calcium diiodide (P-3m1) by r2SCAN+rVV10 → formation enthalpy -1.85 eV atom⁻¹ [experiment: formation enthalpy -533.5 kJ/mol (single crystal, 298 K)]